{"compound": "Mo2W", "space_group": "No. 164", "system": "+3% strain along the [0001] axis, no transverse cell relaxation", "method": "DFT-PBEsol", "density of states within about 0.2 eV of the Fermi level [states/eV per atom]": 0.570, "mean Fermi velocity [10⁵ m/s]": 7.343, "energy relative to the unstrained cell [meV/atom]": 17.89, "uniaxial stress, positive in tension [GPa]": 11.91}
{"compound": "InVP2Br2", "space_group": "P-6m2", "method": "vdW-DF-cx", "density of states within about 0.2 eV of the Fermi level [states/eV per atom]": 0.588}
{"compound": "InAg3O2", "space_group": "R-3m", "method": "DFT-PBEsol", "remark": "doubtful", "density of states within about 0.2 eV of the Fermi level [states/eV per atom]": 0.089}
{"compound": "NiPdPtRu", "space_group": "No. 47", "system": "keeping the FePtPdNi lattice", "method": "DFT-r2SCAN", "density of states within about 0.2 eV of the Fermi level [states/eV per atom]": 1.200, "spin polarisation near the Fermi level [%]": -39.97, "largest spin moment on one atom [μB]": 1.458}
{"compound": "SnTi2SrS6", "space_group": "No. 123", "system": "pressure: 2 GPa", "method": "DFT-PBEsol", "density of states within about 0.2 eV of the Fermi level [states/eV per atom]": 0.288}
{"compound": "FeLaSi", "space_group": "No. 129", "system": "under uniaxial strain of -4.5% in the [001] direction", "method": "vdW-DF-cx", "density of states within about 0.2 eV of the Fermi level [states/eV per atom]": 0.873, "energy relative to the unstrained cell [meV/atom]": 10.56, "uniaxial stress, positive in tension [GPa]": -4.161}
{"compound": "Pt2IrPd3Ge3", "space_group": "No. 6", "method": "DFT-PBEsol", "density of states within about 0.2 eV of the Fermi level [states/eV per atom]": 0.350}
{"compound": "cubic perovskite barium ruthenate", "space_group": "No. 221", "method": "DFT-r2SCAN", "remark": "doubtful", "density of states within about 0.2 eV of the Fermi level [states/eV per atom]": 0.246, "largest spin moment on one atom [μB]": 1.578}
{"compound": "TiNiCuZn", "space_group": "P4mm", "method": "AM05", "density of states within about 0.2 eV of the Fermi level [states/eV per atom]": 0.779, "mean Fermi velocity [10⁵ m/s]": 2.924}
{"compound": "HfSe2 (hafnium diselenide)", "space_group": "No. 164", "system": "keeping the HfS2 lattice", "method": "DFT-PBE", "density of states within about 0.2 eV of the Fermi level [states/eV per atom]": 0.121}
{"compound": "TiGePTe2", "system": "sheet, biaxially strained in plane by +1%", "method": "DFT-PBE", "density of states within about 0.2 eV of the Fermi level [states/eV per atom]": 0.427}
{"compound": "GeSi3C6", "space_group": "No. 8", "system": "+2.4% (010) biaxial strain, out-of-plane dimension fixed", "method": "PBE+D3", "density of states within about 0.2 eV of the Fermi level [states/eV per atom]": 0.137}